Task: estimate the transition-state theory on rev-vdW-DF2//r2SCAN+rVV10 result for the etch step (*O)3SiF + CF4(g) → (*O)2SiF2 + *OCF3 (CF4 breaking the Si-O back bond) on amorphous SiO2 with 4.1 F per nm² (at the Si that starts bonded to F at 1.56, O at 1.61, O at 1.62 and O at 1.64 Å, whose 1.64 Å bond breaks, 1.45 nm² cell) (remark: r2SCAN+rVV10 missed its lab check on barriers; one patch of a glass that a learned potential made; one site of one small amorphous model; the surface is metastable, as it has a lower form).
Answer: log10 reaction rate (s⁻¹ per free site, from gas, 1 Torr, 25 °C) -47.8, log10 reaction rate (s⁻¹ per free site, from gas, 1 Torr, 250 °C) -26.4, log10 reaction rate (s⁻¹ per free site, from gas, 1 Torr, 600 °C) -14.8, log10 of the forward rate constant (s⁻¹) at 25 °C, starting from the adsorbed reactant -41.3, log10 of the forward rate constant (s⁻¹) at 250 °C, starting from the adsorbed reactant -18.5 and log10 of the forward rate constant (s⁻¹) at 600 °C, starting from the adsorbed reactant -6.4